Task: estimate the r²SCAN+rVV10 result for monoclinic CsAgZnCl4 in P21/m.
Answer: electric field gradient V_zz at Zn 2.14 ×10²¹ V/m², EFG asymmetry parameter η at the Zn site 0.91, magnitude of the Zn quadrupole coupling constant 6.31 MHz and maximum zinc nuclear quadrupole resonance (NQR) frequency 1.69 MHz